cyclo[C(CH3)CH2CH2CH2CH] adsorbed on Si-terminated ZrSi2(021) (axes c < a < b) was studied in detailed balance with unit sticking on optB88-vdW//rev-vdW-DF2 (remark: the same calculation in rev-vdW-DF2 missed its lab check on binding energies), where its log10 of the desorption rate constant in s⁻¹ (200 °C) equals 7.2, its log10 of the desorption rate constant in s⁻¹ (300 °C) equals 9.1 and its log10 of the desorption rate constant in s⁻¹ (400 °C) equals 10.3.
EtCpH* on Ru(0001) (EtCpH: 1-ethylcyclopentadiene) was studied in detailed balance with unit sticking on optB88-vdW//rev-vdW-DF2 (remark: the same calculation in rev-vdW-DF2 missed its lab check on binding energies), where its log10 of the desorption rate constant in s⁻¹ (200 °C) equals -6.0, its log10 of the desorption rate constant in s⁻¹ (300 °C) equals -1.7 and its log10 of the desorption rate constant in s⁻¹ (400 °C) equals 1.3.
Within detailed balance with unit sticking on rev-vdW-DF2, HCHO on the (110) surface of molybdenum (remark: this method missed its lab check on binding energies) is found to have a log10 of the desorption rate constant in s⁻¹ (200 °C) of -7.7, a log10 of the desorption rate constant in s⁻¹ (300 °C) of -3.4 and a log10 of the desorption rate constant in s⁻¹ (400 °C) of -0.4.
NbCl4 adsorbed on the Si-terminated NbSi2(10-12) surface was studied in detailed balance with unit sticking on r2SCAN+rVV10//rev-vdW-DF2 (remark: the same calculation in rev-vdW-DF2 missed its lab check on binding energies), where its log10 of the desorption rate constant in s⁻¹ (200 °C) equals -10.8, its log10 of the desorption rate constant in s⁻¹ (300 °C) equals -5.7 and its log10 of the desorption rate constant in s⁻¹ (400 °C) equals -2.1.